CaHf15Si16 (Cm, No. 8)
functional: r2SCAN
calculated band gap: 0.00 eV

Pr5AgSn3 (P63/mcm, No. 193)
functional: r2SCAN+rVV10
volume: 30.0 Å³/atom

Mg4TiN4 (P-1), (10-1) surface
functional: r2SCAN
ionization energy: 4.19 eV

Al2SiTe (P-3m1, No. 164)
functional: r2SCAN
volume: 26.7 Å³/atom

(11-1) KAg2Te2 surface (P21/m, No. 11)
functional: r2SCAN+rVV10
work function: 4.75 eV

(0001) ScAuSi surface (P-6m2, No. 187)
functional: r2SCAN
surface energy: 1.40 J/m2

AsPO4 (Pnma, No. 62)
functional: r2SCAN+rVV10
shear modulus: 27 GPa
Young's modulus: 67 GPa

Sr2Ga3 (Cmcm, No. 63)
functional: r2SCAN
shear modulus: 28 GPa
Young's modulus: 67 GPa

Li2BaTe2 (Pnma, No. 62)
functional: r2SCAN
density: 4.58 g/cm³
energy above competing phases: 25 meV/atom
cohesive energy: 3.49 eV/atom

(001) HfNb2B4 surface (Immm, No. 71)
functional: r2SCAN
surface energy: 3.47 J/m2

Zr2PS2 (R-3m, No. 166)
functional: r2SCAN
density: 4.24 g/cm³
energy above competing phases: 30 meV/atom
cohesive energy: 5.80 eV/atom
states at Fermi level: 0.35 per eV per atom

(131) FeIr5 surface (Cmmm, No. 65)
functional: r2SCAN
adsorption energy of O by r2SCAN: 0.24 eV
adsorption energy of CO by r2SCAN: -2.24 eV
adsorption energy of O less that of CO by r2SCAN: 2.477 eV